First-principles data

hydroxylated ZrO2(-111) in the monoclinic phase, with 4.5 bridging OH/nm², reaction O-H* + MoO2Cl2 → O-MoOCl2(OH)*, 1.33 nm² periodic slab, gas held at 10 Pa / transition-state theory on rev-vdW-DF2//r2SCAN+rVV10 (remark: this method missed its lab check on sticking probabilities; includes a rearrangement of the surface; with estimated vibrations) / log10 k_fwd (k_fwd in s⁻¹, adsorbed reactant) at 250 °C 2.2